{"formula": "TaNb6MoC4", "sg": "P3m1, No. 156", "case": "neutral interstitial N atom (N_i), 48-site supercell, all Δμ = 0 relative to the elemental phases", "xc": "PET-MAD-S 1.6 (machine-learned potential)", "formation energy [eV]": -2.50}
{"formula": "Al2SiS(110)", "sg": "I-42d, No. 122", "case": "15.7 Å slab", "xc": "r²SCAN", "electron affinity [eV]": 4.37}
{"formula": "Hf2CoAl8", "sg": "Cmmm, No. 65", "xc": "r²SCAN", "lattice constant a [Å]": 5.755, "lattice constant b [Å]": 5.770, "lattice constant c [Å]": 10.68}
{"formula": "TaFePt2", "sg": "I4/mmm, No. 139", "xc": "PBEsol", "density of states within about 0.4 eV of the Fermi level [states/eV per atom]": 0.606, "spin polarisation near the Fermi level [%]": -44.45, "largest spin moment on one atom [μB]": 2.308}
{"formula": "CaSe2O5", "sg": "C2/c, No. 15", "case": "neutral missing O atom (V_O) (site 3 of 3), 32-site supercell, all Δμ = 0 relative to the elemental phases", "xc": "r²SCAN", "formation energy [eV]": 2.33}
{"formula": "Ca2AgGaN(001)", "sg": "P2_1/m, No. 11", "case": "14.7 Å slab", "xc": "vdW-DF-C09", "remark": "doubtful: it includes the strain energy of another functional's geometry", "surface energy [J/m2]": 0.92}
{"formula": "AgGaTeSe", "sg": "I2_12_12_1, No. 24", "xc": "N12", "formation energy [eV/atom]": -0.29}
{"formula": "WRu3", "sg": "I4/mmm", "case": "(100) surface, 3.8 Å film", "xc": "TM", "work function [eV]": 4.67}
{"formula": "RhGaSe3", "case": "neutral missing Se atom (V_Se) (next to 1 Ga and 3 Rh) in a sheet, cell size N_atoms = 20", "xc": "HSE06", "remark": "doubtful", "ionization potential [eV]": 5.49}
{"formula": "MnIr4", "sg": "I4/m", "xc": "MACE-MPA-0 (machine-learned potential)", "remark": "not the ground state", "bulk modulus [GPa]": 326}
{"formula": "Pt4BiSb3Se4", "sg": "Cm, No. 8", "xc": "r²SCAN", "calculated band gap [eV]": 0.00}
{"formula": "ordered Ta0.875Nb0.125C", "sg": "P2/m, No. 10", "case": "neutral missing C atom (V_C) (site 3 of 4), 32-site supercell, all Δμ = 0 relative to the elemental phases", "xc": "r2SCAN-L", "remark": "doubtful: it includes the strain energy of another functional's geometry", "formation energy [eV]": 0.73}
{"formula": "HfSnTe4", "sg": "Cmc21", "case": "neutral Hf vacancy, 36-atom cell", "xc": "HSE06+D3(BJ)", "calculated widest gap near the Fermi level [eV]": 0.203, "calculated gap between filled and empty levels [eV]": 0.000}
{"formula": "Hf2ZrC3", "sg": "P-3m1, No. 164", "case": "neutral missing Zr atom (V_Zr), 36-site supercell, all Δμ = 0 relative to the elemental phases", "xc": "PBEsol", "formation energy [eV]": 9.75}
{"formula": "Sc2N(11-20)", "sg": "P6_3mc, No. 186", "case": "4.8 Å slab", "xc": "HSE06", "remark": "doubtful: it includes the strain energy of another functional's geometry", "surface energy [J/m2]": 1.74}
{"formula": "Ti9In2GaN3", "sg": "P-3m1, No. 164", "xc": "vdW-DF-cx", "remark": "doubtful: it includes the strain energy of another functional's geometry", "formation energy [eV/atom]": -1.09}
{"formula": "GaAl5P3Sb3", "sg": "Pmm2", "case": "neutral Al vacancy (next to 4 P), 24-atom cell", "xc": "AM05+SOC", "remark": "doubtful", "net spin moment of the cell [μB]": 0.048, "largest spin moment on one atom [μB]": 0.004}
{"formula": "Cd3Zn2S2Te3", "sg": "Imm2, No. 44", "xc": "PET-OMAD-S (machine-learned potential)", "bulk modulus [GPa]": 51}
{"formula": "LaPtPdIn(11-20)", "sg": "R3m, No. 160", "case": "4.6 Å slab", "xc": "rev-vdW-DF2", "work function [eV]": 4.00}
{"formula": "ordered Hf1.5Zr0.5Co", "sg": "Pmc2_1, No. 26", "case": "Ni-on-Co substitution (Ni_Co) (next to 5 Hf and 2 Zr), site fraction 1/8", "xc": "HSE06", "density of states within about 0.4 eV of the Fermi level [states/eV per atom]": 0.516}
{"formula": "Ti3GaC", "sg": "Cmcm, No. 63", "xc": "PBEsol", "formation energy [eV/atom]": -0.74}
{"formula": "ordered Ga0.375Al0.625N", "sg": "Pm, No. 6", "case": "Sn-on-Al substitution (Sn_Al) (site 3 of 4), site fraction 1/10", "xc": "PBEsol", "calculated widest gap near the Fermi level [eV]": 2.522, "calculated gap between filled and empty levels [eV]": 0.000}
{"formula": "Mg2AuAg", "case": "thin (110)-oriented layer, about 9 Å thick, with copper in place of the outermost silver", "xc": "TM", "calculated band gap [eV]": 0.00}
{"formula": "Au6CuAl2(001)", "sg": "Fmmm, No. 69", "case": "12.4 Å slab", "xc": "HSEsol", "remark": "doubtful", "density of states within about 0.2 eV of the Fermi level [states/eV per atom]": 0.279}
{"formula": "Nb8Fe(010)", "sg": "Fmmm, No. 69", "case": "4.8 Å slab", "xc": "HISS", "calculated band gap [eV]": 0.00}
{"formula": "NbPd7", "sg": "I4/mmm, No. 139", "xc": "vdW-DF3-opt1", "density of states within about 0.2 eV of the Fermi level [states/eV per atom]": 0.531}
{"formula": "CsHg", "sg": "P-1", "xc": "vdW-DF3-opt1", "remark": "doubtful: it includes the strain energy of another functional's geometry", "formation energy [eV/atom]": -0.27}
{"formula": "HfRuPdGa(100)", "sg": "I-4m2, No. 119", "case": "8.4 Å slab", "xc": "r2SCAN+rVV10", "surface energy [J/m2]": 2.34}
{"formula": "Ca2ZnSn", "sg": "P4/mmm, No. 123", "case": "neutral missing Sn atom (V_Sn), 32-site supercell, all Δμ = 0 relative to the elemental phases", "xc": "r2SCAN+D3(BJ)-ATM", "formation energy [eV]": 1.83}
{"formula": "NbFe4B2(100)", "sg": "Cmmm, No. 65", "case": "8.4 Å slab", "xc": "HSE12s", "calculated band gap [eV]": 0.00}
{"formula": "CaNi3O4", "sg": "Pm-3n, No. 223", "case": "neutral missing Ca atom (V_Ca), cell size N_atoms = 32", "xc": "r²SCAN", "density of states within about 0.4 eV of the Fermi level [states/eV per atom]": 0.272, "spin polarisation near the Fermi level [%]": -18.58, "net spin moment of the cell [μB]": 3.137, "largest spin moment on one atom [μB]": 0.311}
{"formula": "Pb3Zn2S5", "sg": "C2/m, No. 12", "case": "neutral interstitial H atom (H_i), 30-site supercell, all Δμ = 0 relative to the elemental phases", "xc": "PET-OMAD-S (machine-learned potential)", "formation energy [eV]": 0.46}